Calculated properties

mBEEF predicts that magnesium tellurite molybdate (P312, trigonal) (remark: doubtful) has an effective mass of electrons of 1.83 m_e.
r²SCAN+SOC predicts that ZnIn2S2Se2 (P1) (at 6 GPa) has a computed lowest direct bandgap of 1.740 eV.
GGA-PBEsol gives CdHg$_2$ZnTe$_4$ (Pmm2, orthorhombic) (remark: without LO-TO splitting) a highest-frequency Γ mode without LO–TO splitting of 172 cm^-1.
r²SCAN predicts that perovskite lanthanum lutetium oxide ((001) biaxial strain, ε$_∥$ = +2%, ε$_⊥$ = 0) has an average nearest-neighbour interatomic distance of 2.263 Å, a d$_{min}$(Lu–first shell) of 2.219 Å and a distance from Lu to its farthest first-shell neighbor of 2.271 Å.